Computed values

Crystal, Space group, System, Theory, Result
Ti3Ir2Pd, P4/mmm, -, r²SCAN, lattice constant a 2.899 Å; lattice constant c 10.77 Å
Ti3GaC, R-3m, -, r²SCAN, lattice constant a 5.864 Å; lattice constant c 7.180 Å
Mo4S2Se3Te3, P1, -, r2SCAN+D3(BJ), lattice constant a 3.351 Å; lattice constant b 5.772 Å; lattice constant c 13.87 Å
Nb2NiSi2, Immm, "vanadium-on-Nb substitution, 7.14% V-doped", r²SCAN, lattice constant a 3.621 Å; lattice constant b 5.031 Å; lattice constant c 7.702 Å; mean distance from the doped site to its 15 nearest neighbours 2.887 Å; change in volume per atom -0.727 %
Ta2WMoN4, P3m1, -, r²SCAN, lattice constant a 2.884 Å; lattice constant c 11.62 Å
TiNbMo2Al12, I4/mmm, -, r²SCAN, lattice constant a 5.378 Å; lattice constant c 16.84 Å
In2S3, Fddd, -, r²SCAN, lattice constant a 7.538 Å; lattice constant b 10.77 Å; lattice constant c 22.73 Å
TiPd14Sn, P4/mmm, -, r²SCAN, lattice constant a 5.582 Å; lattice constant c 7.784 Å